Calculated properties

Within r2SCAN, V2W3Cr4 (P-3m1, No. 164) is found to have an electrons per atom (filled shells, V 3d) of 3.8, a band centre from the Fermi level (filled shells, V 3d) of -1.81 eV, an electrons per atom (filled shells, W 5d) of 5.0, a band centre from the Fermi level (filled shells, W 5d) of -2.74 eV, an electrons per atom (filled shells, Cr 3d) of 5.2 and a band centre from the Fermi level (filled shells, Cr 3d) of -1.91 eV.
Nb3V5 (Cmmm, No. 65) was studied in r2SCAN, where its electrons per atom (filled shells, Nb 4d) equals 4.3, its band centre from the Fermi level (filled shells, Nb 4d) equals -1.82 eV, its electrons per atom (filled shells, V 3d) equals 4.0 and its band centre from the Fermi level (filled shells, V 3d) equals -1.39 eV.
Within r2SCAN, Sb2O5 (Cmcm) is found to have an electrons per atom (filled shells, Sb 5s) of 0.7, a band centre from the valence band top (filled shells, Sb 5s) of -8.84 eV, an electrons per atom (filled shells, Sb 5p) of 1.1, a band centre from the valence band top (filled shells, Sb 5p) of -5.24 eV, an electrons per atom (filled shells, O 2p) of 5.0 and a band centre from the valence band top (filled shells, O 2p) of -3.08 eV.
Within r²SCAN+U, ZnV3O(PO4)3 (P21/m) is found to have an electrons per atom (filled shells, Zn 3d) of 10, a band centre from the valence band top (filled shells, Zn 3d) of -6.84 eV, an electrons per atom (filled shells, V 3d) of 3.1, a band centre from the valence band top (filled shells, V 3d) of -2.64 eV, an electrons per atom (filled shells, P 3p) of 1.0 and a band centre from the valence band top (filled shells, P 3p) of -7.37 eV.
Within r2SCAN, K2SnCl4·H2O (Pnma, No. 62) is found to have an electrons per atom (filled shells, K 3p) of 6.0, a band centre from the valence band top (filled shells, K 3p) of -12.07 eV, an electrons per atom (filled shells, Sn 5s) of 1.9, a band centre from the valence band top (filled shells, Sn 5s) of -4.12 eV, an electrons per atom (filled shells, Sn 5p) of 1.2 and a band centre from the valence band top (filled shells, Sn 5p) of -2.57 eV.
C8H8CuN14O4 (P21/c) was studied in r²SCAN+rVV10, where its electrons per atom (filled shells, Cu 3d) equals 9.3, its band centre from the valence band top (filled shells, Cu 3d) equals -2.04 eV, its electrons per atom (filled shells, C 2p) equals 2.2, its band centre from the valence band top (filled shells, C 2p) equals -5.98 eV, its electrons per atom (filled shells, O 2p) equals 4.7 and its band centre from the valence band top (filled shells, O 2p) equals -4.15 eV.
Within r2SCAN, LaYbOs2Si2 (P4mm, No. 99) is found to have an electrons per atom (filled shells, La 5d) of 2.2, a band centre from the Fermi level (filled shells, La 5d) of -2.25 eV, an electrons per atom (filled shells, La 4f) of 0.2, a band centre from the Fermi level (filled shells, La 4f) of -1.74 eV, an electrons per atom (filled shells, Yb 5d) of 1.7 and a band centre from the Fermi level (filled shells, Yb 5d) of -3.47 eV.
Within r2SCAN, Sr2(HF)2(HF2)2(PF6)F (P4122, No. 91) is found to have an electrons per atom (filled shells, P 3p) of 0.8, a band centre from the valence band top (filled shells, P 3p) of -5.50 eV, an electrons per atom (filled shells, H 1s) of 0.3, a band centre from the valence band top (filled shells, H 1s) of -4.74 eV, an electrons per atom (filled shells, F 2p) of 5.6 and a band centre from the valence band top (filled shells, F 2p) of -1.59 eV.
Within r2SCAN, SrCa2F6 (I4/mmm, No. 139) is found to have an electrons per atom (filled shells, F 2p) of 5.8 and a band centre from the valence band top (filled shells, F 2p) of -1.03 eV.
K2HgSe (Fm-3m, No. 225) was studied in r²SCAN+rVV10, where its electrons per atom (filled shells, K 3p) equals 6.0, its band centre from the valence band top (filled shells, K 3p) equals -13.75 eV, its electrons per atom (filled shells, Hg 5d) equals 10, its band centre from the valence band top (filled shells, Hg 5d) equals -6.48 eV, its electrons per atom (filled shells, Se 4p) equals 5.3 and its band centre from the valence band top (filled shells, Se 4p) equals -0.75 eV.
NaGdTe2 (R-3m) was studied in r²SCAN+rVV10, where its electrons per atom (filled shells, Gd 5d) equals 1.9, its electrons per atom (filled shells, Gd 4f) equals 7.1, its band centre from the valence band top (filled shells, Gd 4f) equals -5.09 eV, its electrons per atom (filled shells, Te 5s) equals 1.7, its band centre from the valence band top (filled shells, Te 5s) equals -10.15 eV and its electrons per atom (filled shells, Te 5p) equals 4.8.
Within r2SCAN, RhIrPt2 (P4/nmm) is found to have an electrons per atom (filled shells, Rh 4d) of 8.2, a band centre from the Fermi level (filled shells, Rh 4d) of -3.08 eV, an electrons per atom (filled shells, Ir 5d) of 7.8, a band centre from the Fermi level (filled shells, Ir 5d) of -3.85 eV, an electrons per atom (filled shells, Pt 5d) of 8.9 and a band centre from the Fermi level (filled shells, Pt 5d) of -3.77 eV.
Within r2SCAN, GdCd4O(BO3)3 (Cm, No. 8) is found to have an electrons per atom (filled shells, B 2p) of 1.1, a band centre from the valence band top (filled shells, B 2p) of -4.57 eV, an electrons per atom (filled shells, O 2p) of 5.1 and a band centre from the valence band top (filled shells, O 2p) of -2.79 eV.
Within r2SCAN, ScZr3Ni8 (R3m) is found to have an electrons per atom (filled shells, Sc 3d) of 1.9, a band centre from the Fermi level (filled shells, Sc 3d) of -2.46 eV, an electrons per atom (filled shells, Zr 4d) of 3.2, a band centre from the Fermi level (filled shells, Zr 4d) of -2.70 eV, an electrons per atom (filled shells, Ni 3d) of 8.8 and a band centre from the Fermi level (filled shells, Ni 3d) of -2.30 eV.
Ti3SnO (Pm-3m, No. 221) was studied in r2SCAN, where its electrons per atom (filled shells, O 2p) equals 4.9 and its band centre from the Fermi level (filled shells, O 2p) equals -7.57 eV.
Within r²SCAN+rVV10, Sc2SnSe4 (C2/m, No. 12) is found to have an electrons per atom (filled shells, Sc 3d) of 1.6, an electrons per atom (filled shells, Sn 5s) of 1.9, a band centre from the valence band top (filled shells, Sn 5s) of -6.03 eV, an electrons per atom (filled shells, Sn 5p) of 1.6, an electrons per atom (filled shells, Se 4p) of 4.7 and a band centre from the valence band top (filled shells, Se 4p) of -3.09 eV.